Calculated properties

- transition state for Si diffusion into Rh(111), 1.8 Si atoms/nm², between the most stable surface site and the most stable site 2.15–4.3 Å below the surface: rev-vdW-DF2 (remark: the saddle leads to a state with a displaced host atom) height of Si above the clean surface's top atoms -0.29 Å, distance from Si to the nearest Rh 2.22 Å, Bader charge of Si 1.13 e
- Si adsorbed on Pt(111), most favorable site, 2.1 Si atoms nm⁻²: rev-vdW-DF2 height of Si above the clean surface's top atoms 1.75 Å, distance from Si to the nearest Pt 2.34 Å, Bader charge of Si 1.09 e